Computed values

| formula | space group | theory | result |
|---|---|---|---|
| Cs2RuBr2Cl4 | I4/mmm | r²SCAN+rVV10 | electron density of states mass 13 m_e; effective density of conduction states at 300 K 1.2e+21 per cm³; distance to the next conduction band of its spin 0.00 eV; hole mass 5.8 m_e; hole density of states mass 4.4 m_e; effective density of valence states at 300 K 2.4e+20 per cm³ |
| K3Na(BO3)2 | P-3m1 | r²SCAN | electron density of states mass 17 m_e; effective density of conduction states at 300 K 1.8e+21 per cm³; distance to the next conduction band of its spin 0.00 eV; hole mass 5.1 m_e; hole density of states mass 7.9 m_e; effective density of valence states at 300 K 5.5e+20 per cm³ |
| C14H8CuF4N4O4 | P-1 | r²SCAN+rVV10 | electron density of states mass 8.9 m_e; effective density of conduction states at 300 K 6.6e+20 per cm³; distance to the next conduction band of its spin 1.17 eV; distance to the conduction bottom of the other spin 1.23 eV; hole mass 10 m_e; hole density of states mass 9.0 m_e |
| GdPaO4 | R-3m | r²SCAN | electron density of states mass 6.5 m_e; effective density of conduction states at 300 K 4.1e+20 per cm³; distance to the next conduction band of its spin 0.00 eV; hole mass 4.6 m_e; hole density of states mass 7.7 m_e; effective density of valence states at 300 K 5.4e+20 per cm³ |
| Sc6IrO12 | R-3 | r²SCAN | electron density of states mass 17 m_e; effective density of conduction states at 300 K 1.8e+21 per cm³; distance to the next conduction band of its spin 0.01 eV; hole mass 4.1 m_e; hole density of states mass 4.0 m_e; effective density of valence states at 300 K 2e+20 per cm³ |
| CuInHfTe3 | Cmcm | r²SCAN+rVV10 | electron density of states mass 0.87 m_e; effective density of conduction states at 300 K 2e+19 per cm³; distance to the next conduction band 0.00 eV; hole mass 0.29 m_e; hole density of states mass 0.59 m_e; effective density of valence states at 300 K 1.1e+19 per cm³ |
| Cs2Cu3NiF10 | P-1 | r²SCAN+U | electron density of states mass 4.8 m_e; effective density of conduction states at 300 K 2.6e+20 per cm³; distance to the next conduction band of its spin 0.15 eV; distance to the conduction bottom of the other spin 2.79 eV; hole mass 7.2 m_e; hole density of states mass 6.3 m_e |
| (H3O)Na3(UO2)2(SeO3)4·H2O | P-1 | r²SCAN+rVV10 | electron density of states mass 31 m_e; effective density of conduction states at 300 K 4.4e+21 per cm³; distance to the next conduction band 0.00 eV; hole mass 8.7 m_e; hole mass within layers 7.4 m_e; hole density of states mass 7.2 m_e |